Computed values

Q: What does GGA-PBEsol give for Se₄Sn₃Te₂Zn₃ (P3m1, trigonal) (keeping the Hg₃Zn₃Se₄Te₂ lattice)?
A: The mean NN distance is 2.587 Å and the mean bond length between the Sn site and its 4 nearest neighbours is 2.843 Å.

Task: estimate the r²SCAN result for Ag₄RhSc₅ (P4/mmm, tetragonal) (keeping the Sc₅RhZn₄ lattice).
Answer: mean NN distance 2.852 Å and mean bond length between the Ag site and its 8 nearest neighbours 2.887 Å